DFT results

| formula | space group | system | method | remark | result |
|---|---|---|---|---|---|
| ScHfPtZn | P4mm | - | AM05 | doubtful | near-Fermi-level density of states (DOS, window half-width ≈ 0.2 eV) 0.527 states/eV per atom; mean Fermi velocity ⟨v<sub>F</sub>⟩ 3.801 10⁵ m/s |
| rhombohedral NiCu<sub>2</sub>In<sub>4</sub> | R-3m, No. 166 | - | r2SCAN | without LO-TO splitting | highest optical phonon frequency at Γ 237 cm^-1 |
| tetragonal W<sub>2</sub>TaAl | P4<sub>2</sub>/mmc, No. 131 | - | EAM (force field) | - | K<sub>0</sub> 237 GPa |
| tetragonal LiMn<sub>2</sub>GaO<sub>4</sub> | I-42m, No. 121 | - | PBEsol | not the ground state | cell volume per atom 12.0 Å³ per atom |
| orthorhombic Sr<sub>2</sub>Mg<sub>3</sub>O<sub>5</sub> | Immm, No. 71 | - | PBEsol | - | computed energy band gap 1.86 eV |
| rhombohedral Y<sub>2</sub>Ir<sub>3</sub>Zn | R-3m, No. 166 | - | MACE-MPA-0 (machine-learned potential) | without LO-TO splitting | highest optical phonon frequency at Γ 258 cm^-1 |
| Al4HfTiO10 | Amm2 | - | PBEsol | without LO-TO splitting | highest optical phonon frequency at Γ 856 cm^-1 |
| tetragonal Sc<sub>3</sub>Ru<sub>2</sub>Ir | P4/mmm, No. 123 | on the lattice of Sc3Ru2Ni | HSE06 | - | computed energy band gap 0.00 eV |
| rhombohedral K<sub>4</sub>STe | R-3m, No. 166 | - | r2SCAN | - | electron effective mass m* 0.34 m0 |
| rhombohedral Hf<sub>3</sub>C<sub>2</sub> | R-3m, No. 166 | - | TM | - | enthalpy of formation -0.90 eV/atom |
| rhombohedral Sc<sub>2</sub>ZnAl<sub>3</sub> | R-3m, No. 166 | - | MACE-MPA-0 (machine-learned potential) | - | cell volume per atom 17.8 Å³ per atom |
| monoclinic Sr<sub>2</sub>O<sub>5</sub>I | C2, No. 5 | - | HSE06 | - | near-Fermi-level density of states (DOS, window half-width ≈ 0.2 eV) 0.355 states/eV per atom |
| VFe3 | Pm-3m | +1% uniaxial strain along [111] | r2SCAN | doubtful; without LO-TO splitting | highest optical phonon frequency at Γ 335 cm^-1 |
| tetragonal KNaSn<sub>2</sub>Bi<sub>2</sub> | P4mm, No. 99 | - | HSE06 | - | wavenumber of the lowest-lying optical phonon at the Brillouin zone centre (negative if imaginary) 37.36 cm^-1 |
| Fr2NbSeCl5 | I4mm | - | MN15-L | - | computed energy band gap 1.96 eV |
| tetragonal TaNiRhZn | I-4m2, No. 119 | - | r2SCAN | - | density ρ 12.39 g/cm³; average nearest-neighbour interatomic distance 2.657 Å; lattice parameter a 3.883 Å; c-axis lattice parameter 7.252 Å; ⟨d⟩ from the Ni site to its 12 NNs 2.686 Å |